We ran DFT-r2SCAN on Mn3Ga7 [No. 12] and found that its volume is 16.4 A^3/atom.
When LiMgInTe3 [No. 9] is calculated with DFT-r2SCAN, the volume is 33.7 A^3/atom.
We ran DFT-r2SCAN on Sc2RhIn [No. 225] and found that its volume is 19.4 A^3/atom.
When CdZnSeS [No. 29] is calculated with r²SCAN+rVV10, the volume is 23.6 A^3/atom.
We ran DFT-HSE06 on Sr8Zn15PdO24 [Pm] and found that its volume is 12.4 A^3/atom.
We ran DFT-r2SCAN on Hf4WC5 [No. 194] and found that its volume is 11.9 A^3/atom.
When CaRh(OH)Te2 [R3m] is calculated with r²SCAN+rVV10, the volume is 19.1 A^3/atom.
We ran r²SCAN+rVV10 on KTaAs2 [No. 115] and found that its volume is 31.9 A^3/atom.